Crystal; Space group; Case; Functional; Remark; Result
C at an interstitial site near the interface between (11-20)-oriented 4H-SiC and its SiO2 overlayer; -; 0.7 Å past interface 2 into the amorphous SiO2, for q = +2 bound to 1 C + 1 O, for q = -2 bound to 1 O + 2 Si; HSE06; "one site in one model; includes a wider rearrangement of the stack; this method missed its lab check"; "transition level above valence band of 4H-SiC (+2/0) 1.03 eV; transition level below conduction band of 4H-SiC (+2/0) 2.11 eV; transition level above valence band of amorphous SiO2 (+2/0) 3.15 eV; transition level below conduction band of amorphous SiO2 (+2/0) 4.32 eV; transition level above valence band of 4H-SiC (0/-1) 3.11 eV; transition level below conduction band of 4H-SiC (0/-1) 0.03 eV"
wurtzite GaN; P63mc; Cd on Ga's site next to Cd on Ga's site, charge +1, spin 3/2, about C1 symmetry, nucleus: Ga with 4 N at 1.94 to 1.95 Å, 3.85 Å from the atom with the most spin, mean of 2 alike; PBEsol on HSE06 geometries; the isotropic part lacks core polarization; "isotropic ⁶⁹Ga hyperfine coupling a -14.9 MHz; axial ⁶⁹Ga hyperfine coupling b (A∥ = a + 2b) 0.35 MHz"
Mg interstitial in a-TiB2; -; optimized from starting points in the largest free-volume pockets, avg. over sites; r²SCAN; "this method missed its lab check; a learned potential made the glass; the glass settled further at some sites; other atoms move most in some hops; single hops understate the barrier to diffusion"; barrier of the easiest single hop 4.02 eV
aqueous cleavage of the Si-H bond of SiH-H on an edge of a ten-atom cage cut from silicon and capped with H, as on a (100) face (a cluster model of silicon) by water (helped by NH3); -; 3 added explicit waters, c(etchant) = 1 mol/L, along the associative path; ωB97M-V/C-PCM//B3LYP-D4; this method missed its lab check; "Gibbs energy of the reactant complex relative to the separated reactants (25 °C) 36.6 kJ/mol; Gibbs energy of the first transition state relative to the separated reactants (Si-O forms and H transfer, 25 °C) 83.1 kJ/mol; Gibbs energy of the intermediate relative to the separated reactants (adduct, 25 °C) 60.0 kJ/mol; Gibbs energy of the second transition state relative to the separated reactants (Si-H breaks and H transfer, 25 °C) 100.9 kJ/mol; Gibbs energy of the product complex relative to the separated reactants (25 °C) -19.0 kJ/mol"
Rh interstitial in a-Si2N2O; -; in the 0 charge state, mean over the most stable site of each cell; r²SCAN; "a learned potential made the glass; the guest binds to a flaw of the glass in some cells"; "Bader charge of Rh -0.11 e; net spin moment 1 μB"
amorphous In-Ga oxide (In:Ga = 1:2); -; O atom (bonded to 2 In and 2 Ga at 1.86 to 2.19 Å), defect-free, quenched sample 7; HSE06 on r²SCAN geometries; "such values missed their lab check; a learned potential made the glass"; quadrupole coupling C_Q of ¹⁷O -1.61 MHz
single Mn adatom on bare W-terminated WC(0001); -; -; r²SCAN+rVV10; functionals disagree on its spin; "distance to the nearest W atom (at the easiest hop's saddle) 2.54 Å; height above the clean surface's outermost atom (at the easiest hop's saddle) 2.10 Å; Bader charge (at the easiest hop's saddle) 0.29 e; magnitude of its Hirshfeld spin moment (at the easiest hop's saddle) 4.30 μB"
Al(acac)I adsorbed on Al-terminated Ni2Al3(10-11); -; acac: acetylacetonate; rev-vdW-DF2; this method missed its lab check; formation energy (against Al(s), CH4(g), H2O(g), HI(g) and H2(g)) 0.09 eV
amorphous indium zinc oxide with an atomic In:Zn ratio of 2:1; -; "O atom (neighbours In at 2.12 Å (which has 5 O), In at 2.13 Å (3 O), Zn at 2.19 Å (5 O), In at 2.23 Å (6 O); 2.92 Å from the defect) at an O vacancy with one H 2.7 Å away (charge 0; as H on metal; the missing O was bonded to 3 In; the metals nearest to the vacant site are In at 1.7 Å, Zn at 2.4 Å, In at 2.5 Å, Zn at 2.5 Å and Zn at 3.2 Å)"; r²SCAN; "not checked against measurements; a learned potential made the glass; the structure isn't a minimum in HSE06; it may ionize in a larger cell; this form is never the stable one in HSE06"; "isotropic ¹⁷O hyperfine coupling -23.6 MHz; principal ¹⁷O hyperfine value (smallest in size) -16.2 MHz; principal ¹⁷O hyperfine value (middle in size) -16.4 MHz; principal ¹⁷O hyperfine value (largest in size) -38.1 MHz"
surface formed when 1.6 Br atoms per nm² are added to clean Ge(100) with p(2×2) dimer buckling; -; recoil ejection of GeBr from the surface, entire GeBr fragment knocked perpendicularly away from the surface, initially held by 3 Ge–Ge bonds with its Ge atom 2.18 Å lower than the highest atom, lateral cell area 1.28 nm², 0 K; PBEsol on r²SCAN geometries; the same calculation in r2SCAN missed its lab check on differences between elements' cohesive energies; frozen-atom removal energy (to take neutral GeBr far away with every atom frozen) 4.49 eV
layered hexagonal (held flat) AlN with Mg on 16.7% of the cation sites and Hf on 16.7% of the cation sites; -; clamped to the wurtzite phase's (0001) plane at 0% biaxial strain, one quasi-random Al32Mg8Hf8N48 cell; r²SCAN+rVV10; -; "volume per cation site 20.45 Å³; c/a ratio 1.394; mean in-plane stress (positive if tensile) -26.0 GPa"
amorphous InGaZnO_x (In/Ga/Zn molar ratio 3/1/2); -; "O atom (bonded to 1 Ga and 2 Zn; 3.02 Å from the defect) at an O vacancy with one H 3.6 Å away (charge -1; as H on metal; the missing O was bonded to 3 In and 1 Ga; the metals nearest to the vacant site are Zn at 1.5 Å, Ga at 1.6 Å, In at 2.5 Å, Zn at 2.8 Å and Zn at 3.5 Å)"; r²SCAN; "such values missed their lab check; a learned potential made the glass; it may ionize in a larger cell; metals trap two of the electrons, and in HSE06 such forms are almost never as stable as charge +1"; "quadrupole coupling C_Q of ¹⁷O 5.12 MHz; field-gradient asymmetry η 0.38"
α-cristobalite SiO2(101) with 4.9 single silanols per nm²; -; "C atom (in C7H9MgO3; bonded to O and 3 C) of the adsorbed product of the step O-Mg(EtCp)* + O3 → O-Mg(EtCpO3)* (earlier: Mg(EtCp)2 binds at O-H and loses EtCp as EtCpH), coverage 0.61 per nm²"; HSE06 ΔSCF on r²SCAN+rVV10 geometries; "not checked against measurements; the product may have lower forms"; core-level C 1s binding-energy shift (relative to C bonded to 3 C and Mg in gaseous Mg(EtCp)2) 1.53 eV
reaction NiCp(NO)* → Ni(cyclo[CCHCHCHCH])(NO)* + H* on Si-terminated NiSi2(111) precovered with 5.2 CH3 per nm²; -; 1.15 nm² of surface per periodic cell; r²SCAN+rVV10//rev-vdW-DF2; the same calculation in rev-vdW-DF2 missed its lab check on clean surfaces' barriers; "activation barrier from the adsorbed reactant 1.65 eV; energy of the transition state relative to the gas-phase reactant 0.32 eV"
the reaction CH3C(CH2)NH* → CH2C(CH2)NH* + H* on Hf/N-terminated HfN(100); -; -; harmonic transition-state theory on rev-vdW-DF2; this method missed its lab check on barriers; "log10 of the forward rate constant in s⁻¹ (200 °C) 1.1; log10 of the forward rate constant in s⁻¹ (300 °C) 3.0; log10 of the forward rate constant in s⁻¹ (400 °C) 4.4; log10 of the backward rate constant in s⁻¹ (300 °C, per site at unit coverages) 2.0"
α-quartz GeO2; P3121; Mg_{Ge} defect, N↑ − N↓ equivalent to 1 μB at q = -1 and 0 μB at q = -2; DD-r²SCAN; such values missed their lab check; "relaxation energy (charge -1, from the geometry of charge -2) 1.32 eV; Huang Rhys factor (charge -1, from the geometry of charge -2) 40; effective phonon energy (charge -1, along the -1/-2 configuration coordinate) 28 meV; relaxation energy (charge -2, from the geometry of charge -1) 1.51 eV; Huang Rhys factor (charge -2, from the geometry of charge -1) 39; effective phonon energy (charge -2, along the -1/-2 configuration coordinate) 34 meV"
a-InGaZnO4 (6.9 OH/nm²); -; band of the Ga-O stretch of OH bonded to Ga (one mode per cell) at the reacting site before the step O-H* + O-SiH2(NEt2)* → (O)2SiH2* + HNEt2 (earlier: SiH2(NEt2)2 binds at O-H and loses NEt2 as HNEt2), cell covering 1.2 square nanometres; rev-vdW-DF2; "such values missed their lab check in r2SCAN+rVV10; one small patch, and a learned potential made the glass"; harmonic wavenumber 584 cm-1
3-atom Mg cluster on TiN(111) capped by 1 ML O occupying the N sites of the following layer; -; most stable 3D or vertical isomer; r²SCAN+rVV10; an idealized termination; "shortest Mg-Mg distance within the cluster 2.99 Å; shortest distance to a surface O atom 2.01 Å; net Bader charge on the cluster 2.72 e; net Hirshfeld spin moment on the cluster 0.8 μB; adhesion energy against the free cluster frozen in this shape (positive if bound) 5.85 eV"
vacant N site near the boundary between HfO2 and GaN(0001); -; 1.5 Å into GaN from interface 1, Ga-face GaN (0001) / HfO2, 4-fold Ga coordination; HISS; "one site in one model; a metastable level in HSE06; the defect moves or rebonds away from this site; includes a wider rearrangement of the stack; not converged with the cell's size; the same calculation in HSE06 missed its lab check"; transition level above valence band of GaN (+3/+2) 2.11 eV
SnS-type monolayer of SiGeS2 (Si and S above, Ge and S below); -; diagonal polar distortion, relaxed lattice parameters; r²SCAN+rVV10; "not checked against measurements; the gap closes away from the polar form, so it's sensitive to the k-mesh"; energy relative to the polar form 287.01 meV per 4-atom cell
bare (101) surface of anatase TiO2; -; C atom (bonded to 3 H and C) of intact adsorbed EtSH, surface coverage 0.86 nm⁻²; r²SCAN on r²SCAN+rVV10 geometries; -; "Bader charge of C (ground state) 0.07 e; Bader charge of C (with the core hole, counting its charge) -1.09 e; adsorbate's gain of Bader electrons with the core hole (which overstates the charge transfer) 0.10"
clean C54-TiSi2(001); -; "Cl atom (in Cl3W; bonded to W) of reacted WCl6 (split into Cl3W (on Si and Ti) and 3 × Cl (on Ti)), surface coverage 0.64 nm⁻²"; PBEsol ΔSCF on r²SCAN+rVV10 geometries; "its lab check passed, but had no case like this; the thin slab distorts; the surface is metastable, as it has a lower form; other products may be lower; a charge-transfer final state, so the main line may lie higher"; core-level Cl 2p3/2 binding energy (from the Fermi level, calibrated to one measured line) 197.88 eV
cubic Y2O3; Ia-3; Ge_{Y} defect, 6-fold O-coordinated Y site, mean distance 2.28 Å, total magnetic moment 0 μB for q = -1 and 1 μB for q = -2, metastable configuration for q = -1; HISS; "the host also self-traps holes; such values missed their lab check"; vertical emission energy if radiative (hole capture at charge -2) 3.97 eV
adsorbed OH on Ir(100); -; -; optB88-vdW//rev-vdW-DF2; the same calculation in rev-vdW-DF2 missed its lab check; formation energy (against H2O(g) and H2(g)) -0.39 eV
amorphous indium tin oxide (In:Sn = 1:1 in atomic ratio) with interstitial hydrogen; -; averaged over sites; r²SCAN + transition-state theory; "a learned potential made the glass; not checked against measurements"; "log10 of the lowest-barrier hop's rate per second (charge +1, the proton moves to another O, at 100 °C) 3.9; log10 of the lowest-barrier hop's rate per second (charge +1, the proton moves to another O, at 250 °C) 6.5; log10 of the lowest-barrier hop's rate per second (charge +1, the proton moves to another O, at 400 °C) 8.0"
amorphous Ga2O3; -; "O atom (bonded to 3 Ga; 3.96 Å from the defect) at interstitial H (charge -1; as a hydroxyl; nearest metals Ga at 2.4 Å, Ga at 2.4 Å, Ga at 2.5 Å, Ga at 3.0 Å and Ga at 3.2 Å)"; r²SCAN; "such values missed their lab check; a learned potential made the glass; metals trap two of the electrons"; "quadrupole coupling C_Q of ¹⁷O 5.44 MHz; field-gradient asymmetry η 0.28"
amorphous indium gallium oxide with an atomic In:Ga ratio of 2:1; -; "O atom (bonded to 4 In; 3.01 Å from the defect) at interstitial H (charge -1; as a hydroxyl; nearest metals Ga at 2.4 Å, In at 2.5 Å, In at 2.7 Å, In at 2.7 Å and In at 2.8 Å)"; HSE06 on r²SCAN geometries; "such values missed their lab check; a learned potential made the glass; metals trap two of the electrons, and in HSE06 such forms are almost never as stable as charge +1"; quadrupole coupling C_Q of ¹⁷O -2.10 MHz
one Y atom on free-standing monolayer 1H-MoTe2 with one Te vacancy in the upper face; -; -; HSE06+rVV10 on r²SCAN+rVV10 geometries; "the same calculation in r2SCAN+rVV10 missed its lab check; the highest hop lies on one face, not in the crossing"; "energy relative to the free atom (at the transition state for passing through) -1.89 eV; energy relative to an adatom on the pristine sheet (at the transition state for passing through) 0.12 eV"
NH2 adsorbed on the bare a-HfO2 surface (a = amorphous); -; non-dissociative adsorption, θ = 0.84 nm⁻²; ωB97M-V//r²SCAN+rVV10; "not checked against measurements; one small patch, and a learned potential made the glass"; adsorption energy (negative if bound) -1.67 eV
CH3CH(CH3)NCHCHNC(CH2)CH3 adsorbed on Ni/Si-terminated NiSi(010) (axes b < a < c); -; -; RPBE//rev-vdW-DF2; "the same calculation in rev-vdW-DF2 missed its lab check; may include a sideways shift of the top layer, which this method favours"; "adsorption energy (negative if bound) -2.10 eV; formation energy (against CH4(g), NH3(g) and H2(g)) 8.74 eV"
HfSi2; Cmcm; unsupported (010) film with a thickness of 3.16 nm, made, 21 atomic planes, Si termination top and bottom, bulk-truncated d12(Si–Hf) = 2.10 Å, 300 K, I ∥ [001]; PBEsol on rescaled r²SCAN geometries; not checked against measurements; "ballistic conductance per width (Fermi level shifted by -0.2 eV) 18.2 G₀/nm; ballistic conductance per width (Fermi level shifted by -0.1 eV) 17.4 G₀/nm; ballistic conductance per width (Fermi level shifted by +0.1 eV) 16.9 G₀/nm; ballistic conductance per width (Fermi level shifted by +0.2 eV) 18.4 G₀/nm"
GaP; -; Re_{Ga} defect, N↑ − N↓ equivalent to 0 μB at q = 0 and 1 μB at q = -1; HSE06; such values missed their lab check; "emission width at 0 K (electron capture at charge 0) 0.13 eV; emission width at 0 K (hole capture at charge -1) 0.14 eV"